Simulation summary

Al4Te3S in Pm-3m, #221 | r²SCAN-L | electronic density of states near the Fermi level (within about 0.4 eV) 0.366 states/eV per atom